Calculated properties

r2SCAN+rVV10 run on a single Pd adatom at a B step (with a triangular microfacet) of Pd(111) (remark: the slab's magnetism may be an artefact) finished: step attachment energy at the ascending step edge, relative to the terrace (negative if bound to the step) = -0.775 eV
RPBE run on isolated Pt adatom at the B-type step (triangular microfacet) on Au(111) (remark: the adatom is metastable, as it's lower once it enters or rearranges the surface) finished: step attachment energy at the ascending step edge, relative to the terrace (negative if bound to the step) = -0.754 eV
RPBE run on isolated Mo adatom at the B-type step (triangular microfacet) on Co(0001) finished: step attachment energy at the ascending step edge, relative to the terrace (negative if bound to the step) = -0.649 eV
r2SCAN+rVV10 run on isolated Zr adatom at the B-type step (triangular microfacet) on Pt(111) (remark: the adatom is metastable, as it's lower once it enters or rearranges the surface; the slab's magnetism may be an artefact) finished: step attachment energy at the ascending step edge, relative to the terrace (negative if bound to the step) = -1.176 eV
r2SCAN+rVV10 run on a single Sb adatom at a close-packed step of Al(100) finished: step attachment energy at the ascending step edge, relative to the terrace (negative if bound to the step) = 0.004 eV
RPBE run on a single Zr adatom at a close-packed step of Ag(100) (remark: the adatom is metastable, as it's lower once it enters or rearranges the surface; functionals disagree on its spin) finished: step attachment energy at the ascending step edge, relative to the terrace (negative if bound to the step) = -0.536 eV